{"formula": "cubic BAs", "sg": "F-43m", "case": "O on As's site, charge +1, O relaxed off the site, no free-carrier scattering, 1e20 defects/cm³, 300 K, relaxation-time approximation", "xc": "HSE06 (partly with r²SCAN force constants) + T-matrix and Boltzmann transport", "remark": "the same calculation in r2SCAN missed its lab check on dopants that give free carriers; from a small supercell, whose images affect the defect strongly", "frequency at which the cumulative κ_L reaches 50% of its total [THz]": 1.8, "phonon mean-free-path threshold below which 50% of heat conduction occurs [nm]": 800}
{"formula": "4H-CSi", "sg": "P6₃mc, no. 186", "case": "Ge substituting for C (Ge_C), 4H phase, 1×10^20 cm^-3 neutral defects on hexagonal C sites, relaxation time approximation at 300 K", "xc": "r²SCAN + T-matrix and Boltzmann transport", "remark": "this method missed its lab check", "frequency at which the cumulative κ_L reaches 50% of its total [THz]": 2.6, "phonon mean-free-path threshold below which 50% of heat conduction occurs [nm]": 1600}
{"formula": "wurtzite GaN", "sg": "P6₃mc, no. 186", "case": "Sb substituting for Ga (Sb_Ga), charge state +2, free-carrier scattering neglected, defect concentration 1 × 10²⁰ cm⁻³, T = 300 K, RTA", "xc": "r²SCAN + T-matrix and Boltzmann transport", "remark": "this method missed its lab check on dopants that give free carriers; the defect's scattering is probably a little low", "frequency at which the cumulative κ_L reaches 50% of its total [THz]": 2.3, "phonon mean-free-path threshold below which 50% of heat conduction occurs [nm]": 690}
{"formula": "zinc-blende AsGa", "case": "O interstitial (Oᵢ), charge state -2, free-carrier scattering neglected, defect concentration 1 × 10²⁰ cm⁻³, T = 300 K, RTA", "xc": "PBEsol (partly with r²SCAN force constants) + T-matrix and Boltzmann transport", "remark": "the same calculation in r2SCAN missed its lab check on dopants that give free carriers; the defect's scattering is probably a little low", "frequency at which the cumulative κ_L reaches 50% of its total [THz]": 1.2, "phonon mean-free-path threshold below which 50% of heat conduction occurs [nm]": 300}
{"formula": "GaInO₄Zn", "sg": "R3m, no. 160", "case": "As substituting for Zn (As_Zn), ordered model, q = +3, n_def = 1×10²⁰ cm⁻³, T = 300 K, BTE-RTA without phonon-carrier scattering", "xc": "r²SCAN + T-matrix and Boltzmann transport", "remark": "this method missed its lab check on dopants that give free carriers; the defect's scattering is probably a little low; the real, disordered material conducts heat much less well", "frequency at which the cumulative κ_L reaches 50% of its total [THz]": 1.3, "phonon mean-free-path threshold below which 50% of heat conduction occurs [nm]": 310}
{"formula": "C", "sg": "Fd-3m, no. 227", "case": "substitutional F atom (F_C), neutral charge state, 1 unpaired electron, defect concentration 1 × 10²⁰ cm⁻³, T = 300 K, RTA", "xc": "r²SCAN + T-matrix and Boltzmann transport", "remark": "this method missed its lab check; leaves out scattering by the defect's spin or reorientation", "frequency at which the cumulative κ_L reaches 50% of its total [THz]": 5.4, "phonon mean-free-path threshold below which 50% of heat conduction occurs [nm]": 1800}
{"formula": "zinc-blende BN", "case": "C substituting for B (C_B), defect charge -1, C in a relaxed off-site position, scattering by free carriers excluded, 1e20 defects per cm³, at 300 K within the RTA", "xc": "HSE06 (partly with r²SCAN force constants) + T-matrix and Boltzmann transport", "remark": "the same calculation in r2SCAN missed its lab check on dopants that give free carriers; the defect's scattering is probably a little low", "frequency at which the cumulative κ_L reaches 50% of its total [THz]": 7.0, "phonon mean-free-path threshold below which 50% of heat conduction occurs [nm]": 560}
{"formula": "wurtzite AlN", "sg": "P6₃mc, no. 186", "case": "vanadium substituting for Al, charge state +2, free-carrier scattering neglected, defect concentration 1 × 10²⁰ cm⁻³, T = 300 K, RTA", "xc": "HSE06 (partly with r²SCAN force constants) + T-matrix and Boltzmann transport", "remark": "the same calculation in r2SCAN missed its lab check on dopants that give free carriers; the defect's scattering is probably a little low", "frequency at which the cumulative κ_L reaches 50% of its total [THz]": 3.8, "phonon mean-free-path threshold below which 50% of heat conduction occurs [nm]": 480}